| Formula | Symmetry | System | Functional | Density of states within about 0.2 eV of the Fermi level [states/eV per atom] |
|---|---|---|---|---|
| Nb2CS2 | R-3m | sheet, 2 layers | optB88-vdW | 0.331 |
| TaSi$_{2}$ | I4/mmm | (0 0 1) slab, 8.2 Å film | DFT (PBE) | 0.382 |